Task: estimate the HSE06 hybrid DFT result for a configurationally random alloy of Cu$_{2}$ZnSi$_{0.917}$Ge$_{0.083}$Te$_{4}$ (I-42m).
Answer: theoretical band gap E$_{g}$ 0.94 eV